compound & symmetry & case & method & remark & result \\
\hline
diamond cubic Si & Fd-3m & Au on Si's site next to C on Si's site, net spin 1 μB at charge 0 and 2 μB at charge -1 & DD-r2SCAN & the spin is unsure; such barriers missed their lab check, and real ones can be far lower & classical electron trapping barrier from configuration-coordinate potential energy curves, defect charge 0 before capture 0.47 eV; electron capture barrier from Marcus theory (initial charge state 0) 0.52 eV; Marcus barrier height for hole trapping at the defect with charge -1 0.52 eV \\
monoclinic hafnium oxide & P2$_1$/c, no. 14 & O$_{i}$-O$_{i}$, charge +1, spin 1/2, about C1 symmetry, nucleus: O with 1 O at 1.46 Å and 3 Hf at 2.11 to 2.37 Å, part of the defect, 3.79 Å from the atom with the most spin & PBEsol on HSE06 geometries & - & ¹⁷O A$_{iso}$ 0.41 MHz; anisotropic part b of the ¹⁷O hyperfine interaction (A∥ = a$_{iso}$ + 2b) -0.14 MHz; ¹⁷O NQCC -16.6 MHz; site spin magnetisation (Voronoi-cell integration) -0.001 electrons \\
the aqueous reaction H2O2 + Ga(OH)2(OGa(OH)2(H2O))(H2O) → Ga(OH)2(OOH)(H2O) + Ga(OH)3(H2O) & - & undissociated molecules at 1 mol/L in pure water, no explicit solvent & r2SCAN-D4/SMD//B3LYP-D4 & checked against only a few measurements & reaction free energy at 25 °C 52.2 kJ/mol \\
pristine Ru(0001) & - & tetrakis(dimethylamido)hafnium adsorbed on a full inhibitor layer of ethanol (bound by EtOH → C2H5O* + ½ H2; 5.7 per nm²), A = 1.57 nm² per cell & optB88-vdW//r2SCAN+rVV10 & not checked against measurements & adsorption energy for molecular (undissociated) adsorption, negative if favourable -0.82 eV \\
monoclinic P21/c ZrO$_2$ co-doped with Lu (12.5%) and Ta (12.5%) on the cation sublattice & - & 0 GPa, Zr$_{24}$Lu$_4$Ta$_4$O$_{64}$ quasirandom supercell, single configuration & HSE06 & not checked against measurements & shortest edge length of the pseudo-cubic unit cell 5.150 Å; b$_{pc}$ (a$_{pc}$ ≤ b$_{pc}$ ≤ c$_{pc}$) 5.200 Å; longest cell edge in the pseudocubic setting 5.325 Å \\
amorphous InGaZnO4 of low density (5.53 g/cm³) & - & O atom (bonded to 1 In, 1 Ga and 1 Zn at 1.94 to 2.19 Å), defect-free, quenched sample 2 & r2SCAN with semicore states & such values missed their lab check; a learned potential made the glass & ¹⁷O quadrupole coupling C_Q (eQV_zz/h) -3.69 MHz \\
gas-phase dissociative electron attachment e⁻ + ZrCl3(SMe) → ZrCl2(SMe)⁻ (rearranged) + Cl & - & - & r2SCAN-D4//ωB97X-D3(BJ) & not checked against measurements; a ground state's spin is unsure & thermochemical threshold at 0 K 3.68 eV \\
rutile TiO2 & P42/mnm & Fe on Ti's site, charge +1, spin 3/2, about C2v symmetry, nucleus: Ti with 6 O at 1.92 to 2.02 Å, 2.94 Å from the atom with the most spin, mean of 2 alike & r2SCAN on HSE06 geometries & this charge is never the stable one; the ground state is unsure & site spin magnetisation (Voronoi-cell integration) 0.002 electrons \\
gas-phase reaction AlHI2 → AlHI + I & - & - & ωB97M-V//PBE0-D3(BJ) & not checked against measurements & enthalpy of bond dissociation at 298 K 332.2 kJ/mol; reaction Gibbs free energy at 298 K and 1 bar 293 kJ/mol; reaction Gibbs free energy at 500 K and 1 bar 265 kJ/mol; reaction Gibbs free energy at 700 K and 1 bar 237 kJ/mol \\
gaseous RuHCl3 & - & name: trichlorohydridoruthenium & ωB97M-V//ωB97X-D3(BJ) & a ground state's spin is unsure & spin multiplicity of the ground state 1 \\
Si dangling bond (three O back bonds) near the SiO$_2$/Si(001) interface (model 4) & - & a-SiO$_2$ side of interface 1, d = 3.3 Å & HSE06 & one site in one model; one charge is only metastable; this method missed its lab check & thermodynamic charge-state transition energy (0/-1) from the top of the silicon valence band 2.10 eV; CTL (0/-1) depth below the Si CBM -0.97 eV; (0/-1) charge transition level above the a-SiO$_2$ VBM 5.57 eV; depth of the (0/-1) defect level below the conduction band edge of amorphous SiO$_2$ 1.90 eV \\
acetic acid adsorbed on hydroxylated monoclinic ZrO2(-111), with 4.5 bridging OH per nm² & - & coverage 0.75 per nm², reacted: split into C2H3O2 (on Zr) and H (on O), 1 O-H bond opened & r2SCAN+rVV10 & not checked against measurements; other products may be lower & reactive adsorption energy from the gas (negative if exothermic) -1.77 eV \\
Al-doped rutile TiO$_2$ with 2 Al replacing Ti and 2 interstitial H per 8 formula units & - & lowest-energy configuration found, relaxed to zero stress, space group P1, parent rutile axes with a ≤ b & LDA & not checked against measurements; undoped rutile TiO2 comes out much too soft; includes local shifts around the defects & mean polar off-centring of titanium along the a axis 0.023 Å; average Ti polar off-centering along b 0.021 Å; site-averaged Ti polar displacement δ$_c$ 0.029 Å; ionic polarisation using formal charges 4.7 μC cm⁻² \\
HCl on the Al-terminated (110) surface of Al$_3$Ti & - & - & r2SCAN+rVV10//rev-vdW-DF2 & the same calculation in rev-vdW-DF2 missed its lab check & binding energy to the surface (negative if bound) -0.24 eV \\
gaseous YH(NHMe)2 & - & name: hydridobis(methylamido)yttrium & ωB97M-V//ωB97X-D3(BJ) & - & N(2p) character of the hole left by vertical ionisation 79 %; H(1s) character of the hole left by vertical ionisation 10 %; Y(4d) character of the hole left by vertical ionisation 6 %; RMS radius of the orbital vacated by vertical ionization 1.7 Å \\
bare Rh(111) surface & - & Si atom (bonded to 4 O) of intact adsorbed Si(OEt)4, coverage 1.01 × 10¹⁴ cm⁻² & r2SCAN ΔSCF on r2SCAN+rVV10 geometries & not checked against measurements & initial-state part of the Si 2p3/2 shift (relative to Si bonded to 4 O in gaseous Si(OEt)4, after adding the adsorbate-free surface's work function) 2.72 eV \\
fluorinated β-phase Ga$_2$O$_3$(010) with 11.6 F per square nanometre & - & reaction GaI2* + F* + HI(g) → GaI3* + HF(g) at a top Ga atom (originally bonded to 3 F and 2 O), surface area of 1.37 nm² per cell & RPBE//r2SCAN+rVV10 & not checked against measurements; a state may be metastable; the surface is metastable, as it has a lower form & ligand uptake energy (negative = exothermic) -0.93 eV \\
TiN(100) (clean surface) & - & TiCl4 adsorbed on a full inhibitor layer of acetic acid (bound by AcOH → C2H3O2* + ½ H2; 5.6 per nm²), less one molecule per cell,, A = 1.78 nm² per cell & transition-state theory on r2SCAN+rVV10 & not checked against measurements; with estimated vibrations & Arrhenius E$_a$ for molecular desorption at 250 °C 1.87 eV; log10 of the prefactor of molecular desorption in s⁻¹ at 250 °C 18.2; common logarithm of k$_{des}$ in s⁻¹ for the molecularly adsorbed species leaving intact at 150 °C -4.1; common logarithm of k$_{des}$ in s⁻¹ for the molecularly adsorbed species leaving intact at 250 °C 0.2; common logarithm of k$_{des}$ in s⁻¹ for the molecularly adsorbed species leaving intact at 350 °C 3.0 \\
bare Mo(110) & - & reaction [C4H10N]* + MoO2Cl2 → Cl* + [C4H10N]MoO2Cl* at a full inhibitor layer of butylamine (bound by BuNH2 → C4H10N* + ½ H2; 5.9 per nm²), 1.54 nm² cell & rev-vdW-DF2//r2SCAN+rVV10 & not checked against measurements; other bonds change too & adsorbed-product state energy with respect to the isolated reactants -2.08 eV; reaction energy to the fully separated products, referenced to the separated reactants 0.28 eV \\
Fe single atom + V_S(top) in free-standing 1H-NbS$_2$ monolayer & - & adsorption minimum, atom coming from beneath the sheet & rev-vdW-DF2 & the same calculation in r2SCAN+rVV10 missed its lab check & height above the mid-plane of the sheet -1.95 Å \\
gas-phase reaction Ca(NH2)2 → Ca(NH2) + NH2 & - & - & a collision-limit estimate on ωB97M-V//PBE0-D3(BJ) & not checked against measurements & log10 of an upper bound on the high-pressure rate constant in s⁻¹ at 200 °C -19.4; log10 of an upper bound on the high-pressure rate constant in s⁻¹ at 300 °C -13.1; log10 of an upper bound on the high-pressure rate constant in s⁻¹ at 400 °C -8.7 \\
ZrO$_2$:Lu (Pca2₁, 6.25% cation-site substitution, 1.56% of O sites vacant for charge balance) & - & film orientation (001), biaxial strain 0%, alloy model: one Zr$_{30}$Lu$_2$O$_{63}$ SQS, domain state: single, tensor axes: 1 = long axis, 3 = P direction from the fluorite reference & LDA & not checked against measurements & effective d$_{33}$ of a film clamped by its substrate, along the film normal -4.15 pm/V \\
the reaction CH3NH* → CH3* + NH* on Co/Si-terminated CoSi(100) & - & - & optB88-vdW//rev-vdW-DF2 & not checked against measurements & Δ$_r$E for separately adsorbed species 0.15 eV \\
F interstitial in amorphous In-Ga-Zn-O (In:Ga:Zn = 1:2:1) & - & site where it relaxes to a fluoride ion in the -1 charge state, d(F–Ga) = 2.10 Å, d(F–In) = 2.23, 2.26 Å, E$_F$ = E$_C$, μ_F = ½E(F$_2$) & HSE06 (relaxed in HSE06) & a learned potential made the glass; not checked against measurements; one site in one model & energy of formation for charge state -1 -3.09 eV \\
interstitial nitrogen in a monoclinic HfO$_2$(010) stack between Pt(111) electrodes & - & 1.2 Å from the outermost atomic plane of the electrode at interface 1, 9.4×10¹³ cm⁻² & r2SCAN & one site in one model; only its sign was checked against measurements & Δφ$_{bn}$ (positive if EWF rises) 0.03 eV \\
oxidative addition step Ir(acac)(CO)$_2$ (g) + CH$_3$CH$_2$I (g) → Ir(C$_2$H$_5$)(acac)I(CO)$_2$ (g) & - & acac: acetylacetonate & PBE0-D3(BJ)//ωB97X-D3(BJ) & the same calculation in ωB97M-V missed its lab check on activation energies; backside and radical paths weren't searched & singlet TS enthalpy relative to isolated reactants (T = 298 K) 163.5 kJ/mol \\
a-Si$_3$N$_4$ with 4.3 NH$_2$/nm² and 4.3 NH/nm² & - & reaction N-H* + MoO2Cl2 → N-MoO2Cl* + HCl at a full inhibitor layer of hexafluoroacetylacetone (enol) (bound by Hhfac + NH2* → C5HO2F6* + NH3; 1.7 per nm²), less one molecule per cell,, in-plane cell area 1.16 nm², pressure of the gas 10 Pa & transition-state theory on optB88-vdW//r2SCAN+rVV10 & not checked against measurements; from a constrained structure, not a true saddle; its edge-sharing tetrahedra may be unusually reactive; one patch of a glass that a learned potential made; the slab has a lower form; with estimated vibrations & log10 of the net rate per site in s⁻¹ at 250 °C, ignoring competing reactions 0.4; log10 of the net rate per site in s⁻¹ at 400 °C, ignoring competing reactions 0.2; log10 of the net rate per site in s⁻¹ at 550 °C, ignoring competing reactions 0.2 \\
pristine Cu(111) & - & reaction [C2H3O2]* + MoO2Cl2 → Cl* + [C2H3O2]MoO2Cl* at a full inhibitor layer of acetic acid (bound by AcOH → C2H3O2* + ½ H2; 6.7 per nm²), A = 1.48 nm² per cell & optB88-vdW//r2SCAN+rVV10 & not checked against measurements & adsorbed-product state energy with respect to the isolated reactants -0.52 eV \\
reaction Ir(EtCp)* + H* → Ir* + EtCpH* on Ir(211) & - & EtCpH: 1-ethylcyclopentadiene & optB88-vdW//rev-vdW-DF2 & this method puts whole depositions too far uphill & Δ$_r$E for separately adsorbed species 0.28 eV \\
aqueous [WO2(C6H4O2)(OH)(H2O)]⁻ & - & distorted octahedral, singlet, ligand bound by 2 phenolic O; ligand, in any protonation state: catecholate & B3LYP-D4/C-PCM with no outer waters & - & maximum harmonic frequency ω$_{max}$ 3835 cm⁻¹ \\
adsorbate-free AlN(10$\bar{1}$0) & - & ordered monolayer of the thiol C18H38S (R-SH → RS* + H*, R = octadecyl, H* on a surface anion), molecules packed at 2.59 per nm², 2 to a cell & BEEF-vdW on rev-vdW-DF2 geometries & this kind of calculation missed its lab check; such changes were mostly too negative & surface-dipole contribution to the work function change on coating (vacuum-level step, no band bending) -0.61 eV \\
aqueous Si-N scission with HF as the etching species (Si(CH$_3$)$_3$-NHSiH$_3$ cluster for SiCN) & - & with 3 extra explicit water molecules and 1 M etchant, via an associative route & ωB97M-V/SMD//B3LYP-D4 & this method missed its lab check & electronic energy of the entrance-channel complex relative to the separated-reactant asymptote -34.1 kJ/mol; electronic energy of TS1 (Si–F bond formation) relative to the isolated reactants -9.0 kJ/mol; relative electronic energy of the adduct intermediate (separated reactants set to zero) -41.6 kJ/mol; electronic energy of TS2 (Si-N bond cleavage) relative to the separated reactants -40.8 kJ/mol; electronic energy of the post-reactive complex measured from the reactants at infinite separation -77.5 kJ/mol \\